Calculated properties

Compound; Space group; System; Theory; Work function [eV]
trigonal Zr4In2C3(0001); P-3m1, No. 164; -; r2SCAN+rVV10; 4.32
V5B6; Cmmm; (131) surface; DFT (r2SCAN); 4.67
tetragonal KCa2Au4(001); I4/mmm, No. 139; -; DFT (r2SCAN); 1.53
monoclinic AuAl(110); P21/c, No. 14; -; DFT (r2SCAN); 4.29
L12 PtAu3(111); -; -; DFT (r2SCAN); 5.33
ZrCo2Al5; I4/mmm; (114) surface; DFT (r2SCAN); 4.50
Ti2RuOs; Fm-3m; (221) surface; DFT (r2SCAN); 3.99
orthorhombic WNiPt(210); Pnma, No. 62; spin-paired calculation; DFT (r2SCAN); 5.22